Calculated properties

| Crystal | Space group | System | Theory | Remark | Result |
|---|---|---|---|---|---|
| tetragonal Bi₂I₂OS | P4̄m2, #115 | - | MACE-MPA-0+D3(BJ) (machine-learned potential) | - | volume 27.1 Å³/atom |
| tetragonal CoHfNiSi₂ | I4̄m2, #119 | - | r2SCAN+rVV10 | - | magnetic moment 0.24 μB/atom |
| rhombohedral ordered Sn₀.₇₅Si₀.₂₅O₂ | R3̄, #148 | -1% isotropic strain within the (0001) plane | PBEsol | doubtful | hole mass (harmonic mean over directions) 3.000 m_e |
| trigonal ordered Sn₀.₁₂₅Si₀.₈₇₅C | P3m1, #156 | - | GFN1-xTB (tight binding) | - | calculated band gap 1.84 eV |